First-principles data

r2SCAN meta-GGA gives the Ti2RuAu2(105) surface in I4/mmm a specific surface energy of 1.7 J/m².